1. rutile GeO2, Au-for-Ge substitution, charge -1, spin 1, about D2h symmetry, nucleus: Ge with 6 O at 1.84 to 1.91 Å, 3.44 Å from the atom with the most spin, mean of 4 alike: PBEsol on HSE06 geometries nuclear quadrupole coupling constant CQ of ⁷³Ge 10.3 MHz, ∫(ρ↑ − ρ↓) dV over the atom's Voronoi cell 0.002 electrons